Simulation summary

optB88-vdW//PBE0-D3(BJ) gives the gas-phase reaction CH3CH2OH → C2H4 + H2O (remark: not checked against measurements) an enthalpy of reaction at 298 K of 50.9 kJ mol⁻¹.

ωB97M-V/C-PCM//B3LYP-D4 predicts that the aqueous cleavage of the Si-O bond of Si(SiH3)3-OH (a cluster model of silicon) by HF2⁻ (3 additional explicit water molecules, 1 M etchant, direct pathway without an adduct, not the lowest path found) (remark: this method missed its lab check) has a largest free energy barrier at 25 °C measured from the reactants or any preceding minimum of 65.0 kJ mol⁻¹.

RPBE gives Ni-site Mn at the (101) twin boundary in NiSi (MnP structure type) (Γ = 1/1.01 atoms/nm²) (remark: not checked against measurements) a ΔE_seg for the lowest-energy segregation site, bulk NiSi substitutional reference (negative = attractive) of 0.42 eV.

r2SCAN-D4//ωB97X-D3(BJ) predicts that gaseous Ir(EtCp)(cod) (name: (1,5-cyclooctadiene)(ethylcyclopentadienyl)iridium) (remark: not checked against measurements; the ion is at best metastable) has an adiabatic electron affinity (EA_a) of -0.53 eV and a negative-ion vertical detachment energy of 0.37 eV.

scalar-relativistic ωB97M-V gives a pair of neutral Sc and Zn atoms in vacuum (lowest-energy electronic solution found, vs. two non-interacting atoms) (remark: not checked against measurements) a two-body interaction energy at 1.8 Å separation of 4.681 eV, a two-body interaction energy at 2 Å separation of 2.463 eV, a two-body interaction energy at 2.2 Å separation of 1.363 eV, a two-body interaction energy at 2.4 Å separation of 0.833 eV and a two-body interaction energy at 2.6 Å separation of 0.398 eV.

r2SCAN+rVV10 predicts that SrHfO3 (perovskite) (Pnma phase, (001) film biaxially strained by 0%) (remark: not checked against measurements) has a Hf-site ECoN of 6, a maximum deviation of hafnium from its ideal crystallographic position of 0.00 Å and a maximum deviation of oxygen from its ideal crystallographic position of 0.41 Å.

B3LYP-D4/C-PCM gives the third transition state in the aqueous cleavage of the Si-O bond of SiF3-OSi(CH3)3 (a cluster model of a silylated oxide or low-k film) by F⁻ (3 further explicit waters, etchant at 1 mol/L, associative path; at this point: 3 H transfers) a length of the Si–O bond to the leaving group of 1.773 Å and an imag. freq. (abs. value) of 677 cm⁻¹.

r2SCAN+rVV10 gives a freestanding (010)-oriented Hf0.5Zr0.5O2 thin film 8 cation layers thick, cut from the ferroelectric orthorhombic Pca2_1 phase (polar axis: c, ordering: alternate Hf and Zr planes, adsorbate loading per face: 2 H2O per 27 Å²) (remark: not checked against measurements) a mean interplanar spacing of cation planes 1 and 2 over both film surfaces, indexed from each surface inwards of 2.313 Å, a mean interplanar spacing of cation planes 2 and 3 over both film surfaces, indexed from each surface inwards of 2.696 Å, a mean interplanar spacing of cation planes 3 and 4 over both film surfaces, indexed from each surface inwards of 2.341 Å and a mean interplanar spacing of cation planes 4 and 5 over both film surfaces, indexed from each surface inwards of 2.696 Å.